First-principles data

rhombohedral BaTiO3, Cd_Ti / r2SCAN / QTAIM charge of the Cd atom with the defect in the 0 charge state 1.32 e / QTAIM charge of the Cd atom with the defect in the -2 charge state 1.32 e
tetragonal ZrSiO4 in I41/amd, tetragonal, Cd_Si / r2SCAN (remark: this charge state isn't settled) / QTAIM charge of the Cd atom with the defect in the +3 charge state 1.28 e